DFT results

At the r2SCAN+SOC level, ZnCdSi2Sb2P2 [C2] shows an enthalpy of mixing ΔH_mix from the I-4 end members CdZnSi2P4 and CdZnSi2Sb4 of 68.33 meV per atom.